{"formula": "TiMgO3", "sg": "R3", "case": "non-spin-polarized", "xc": "r2SCAN+U", "computed band gap [eV]": 3.27, "observed": "TiMgO3 (geikielite, R-3): band gap = 3.7 eV"}